{"compound": "tetragonal polymorph of Hf₀.₅Zr₀.₅O₂ (P42/nmc) with cerium replacing 6.25% of the host cations", "system": "epitaxially strained to the (001) plane of the polar phase at -3% biaxial strain, in its own lowest-energy orientation, single Hf₁₅Zr₁₅Ce₂O₆₄ SQS", "method": "HSE06 on r2SCAN+rVV10 geometries", "remark": "not checked against measurements", "highest occupied level relative to that of the polar Pca2_1 film, aligned at the anions [eV]": -0.12, "conduction-band-minimum shift from the polar Pca21 film's value, anion-aligned [eV]": 0.01}
{"compound": "Y-doped antipolar orthorhombic Pbca ZrO₂ with 6.25% Y on the cation sites and 1.56% charge-compensating O vacancies on the O sites", "system": "epitaxially strained to the (111) plane of the polar phase at -2% biaxial strain, in its own lowest-energy orientation, single Zr₃₀Y₂O₆₃ SQS", "method": "HSE06 on r2SCAN+rVV10 geometries", "remark": "not checked against measurements", "highest occupied level relative to that of the polar Pca2_1 film, aligned at the anions [eV]": -0.09, "conduction-band-minimum shift from the polar Pca21 film's value, anion-aligned [eV]": -0.10}
{"compound": "Ba-doped tetragonal (P42/nmc) HfO₂ with Ba on 3.12% of cation sites and compensating vacancies on 1.56% of O sites", "system": "epitaxially strained to the (001) plane of the polar phase at -1% biaxial strain, in its own lowest-energy orientation, single Hf₃₁BaO₆₃ SQS", "method": "HSE06 on r2SCAN+rVV10 geometries", "remark": "not checked against measurements; the tetragonal cell is distorted, and is tetragonal only on average", "highest occupied level relative to that of the polar Pca2_1 film, aligned at the anions [eV]": -0.03, "conduction-band-minimum shift from the polar Pca21 film's value, anion-aligned [eV]": 0.23}